Calculated properties

| formula | space group | case | theory | remark | result |
|---|---|---|---|---|---|
| ZrSnPtSe6 | P3m1, trigonal | +2% biaxial strain in the (0001) plane | rVV10 | - | average volume per atom 25.4 Å³ per atom |
| FeAsP | P2/m, monoclinic | on the lattice of RuAsP | HSE06 hybrid DFT | - | avg. NN distance rNN 2.370 Å; average distance from the Fe site to its 6 nearest neighbors 2.387 Å |
| PdAg2F5 | C2/m, monoclinic | - | vdW-DF-cx | doubtful: it includes the strain energy of another functional's geometry | formation energy -1.19 eV atom⁻¹ |
| HfZrS3 | C2/m | +2.4% uniaxial strain along [100] | r2SCAN meta-GGA | - | average volume per atom 20.3 Å³ per atom |